DFT results

Calculations on Rb4I3BrF4 (Amm2) with r2SCAN yield a volume of 30 Å³/atom.